Computed values

single Nb adatom at a type-A step edge (square microfacet) of Ag(111) by transition-state theory on r²SCAN+rVV10 (remark: this method missed its lab check on barriers; the adatom is metastable, as it's lower once it enters or rearranges the surface) => per-path rate constant for interlayer hopping down the step at 25 °C 11 s⁻¹, per-path rate constant for interlayer hopping down the step at 100 °C 1900 s⁻¹, per-path rate constant for interlayer hopping down the step at 250 °C 710000 s⁻¹, per-path rate constant for interlayer hopping down the step at 400 °C 1.9e+07 s⁻¹